First-principles data

| compound | space group | theory | formation energy [eV per atom] |
|---|---|---|---|
| ordered Hg₀.₅Zn₀.₅S | #160 | r2SCAN+rVV10 | -0.6 |